PBE+D3(BJ) run on rhombohedral As2Sb2SeTe5 [R3m] finished: calculated band gap = 0.19 eV
r²SCAN run on B2 PtAl [Pm-3m] finished: volume = 14.4 Å³/atom
DFT-LDA run on monoclinic AlInSc2N4 [P2/m], (001) in-plane biaxial strain of -0.5% finished: lowest optical phonon at the zone centre (negative if imaginary) = 154.2 cm⁻¹, mean electronic relative permittivity = 8.418, long-wavelength refractive index (mean over directions) = 2.901
r²SCAN run on hexagonal Fe2AsBr [P-6m2], pressure: 15 GPa finished: magnetic moment = 0.80 μB/atom
HSEsol run on Cd4SeSTe2 [P2/m] finished: calculated band gap = 0.00 eV
TPSS run on hexagonal GaInLa [P-6m2] finished: density of states within about 0.2 eV of the Fermi level = 0.549 states/eV per atom, mean Fermi velocity = 5.146 10⁵ m/s
GGA-PBE run on monoclinic Ni2Co2SiGe3 [Pm] finished: density of states within about 0.2 eV of the Fermi level = 0.377 states/eV per atom
GGA-PBE run on rhombohedral AlCo8Nb3 [R3m] finished: density of states within about 0.4 eV of the Fermi level = 1.398 states/eV per atom, spin polarisation near the Fermi level = -11.94 %, largest spin moment on one atom = 0.336 μB
GGA-PBEsol run on Ge3SiO8 [R-3], +2.4% biaxial strain in the (0001) plane finished: lowest optical phonon at the zone centre (negative if imaginary) = 175.8 cm⁻¹
GGA-PBEsol run on ZrHfSe4, 2D slab finished: electron affinity = 5.16 eV
r²SCAN run on ZrSi6C5Ge2 [R3m] (remark: doubtful: it includes the strain energy of another functional's geometry) finished: formation energy = 0.12 eV/atom
PBE+D3(BJ) run on CuPt-ordered GaInP2 [R3m] finished: lowest optical phonon at the zone centre (negative if imaginary) = 61.18 cm⁻¹
GGA-PBEsol run on monoclinic Ga2InBN4 [Cm], pressure: 5 GPa finished: volume = 10.5 Å³/atom
r²SCAN run on orthorhombic Ti2ScKO6 [Amm2], in the unit cell of KScZr2O6 finished: electron effective mass = 2.59 m_e
DFT-LDA run on tetragonal TiPbO3, pressure: 16 GPa finished: hole mass (harmonic mean over directions) = 0.381 m_e
AM05 run on Bi2SeTe2, 2D slab (remark: doubtful) finished: electron affinity = 4.91 eV